Calculated properties

Formula, System, Functional, Remark, Result
HCOOH adsorbed on TiN(111) terminated by a complete O layer on the sites of the next N layer, "not dissociated, surface concentration 1.08E14 cm-2", r2SCAN+rVV10, "an idealized termination; at best metastable, as a reacted form is lower in r2SCAN+rVV10; a bond of the surface opens", "length of the shortest adsorbate-to-surface O-Ti bond 2.00 Å; d_min(H···O) of O-H···O hydrogen bonds, adsorbate H to acceptor 1.57 Å; largest change in d(C–O) from the free to the adsorbed molecule -0.065 Å; largest change in d(O–H) from the free to the adsorbed molecule 0.056 Å; largest change in d(C–H) from the free to the adsorbed molecule -0.007 Å"
CF3COOH/C54-TiSi2(001) adsorption system with a bare substrate, "not dissociated, surface concentration 0.64E14 cm-2", rev-vdW-DF2, "the thin slab distorts; the surface is metastable, as it has a lower form", length of the shortest adsorbate-to-surface O-Ti bond 2.20 Å
Si(OEt)4 adsorbed on bare rutile TiO2(110), "not dissociated, surface concentration 0.87E14 cm-2", r2SCAN+rVV10, "at best metastable, as a reacted form is lower in r2SCAN+rVV10", length of the shortest adsorbate-to-surface O-Ti bond 2.27 Å; largest change in d(C–O) from the free to the adsorbed molecule 0.055 Å; largest change in d(Si–O) from the free to the adsorbed molecule 0.046 Å